Computed values

suspended 4-cation-layer-thick TiO2 membrane cut parallel to the (101) plane of anatase (I41/amd), cell: 2×1, cell area: 39 Å², H2O uptake: 1 per face per cell | r²SCAN+rVV10 (remark: not checked against measurements) | surface stress along the cell's 7.55 Å edge (positive if tensile): 2.68 N/m | surface stress perpendicular to the cell's 7.55 Å edge (positive if tensile): 2.04 N/m | magnitude of the shear surface stress along the cell's 7.55 Å edge: 0.01 N/m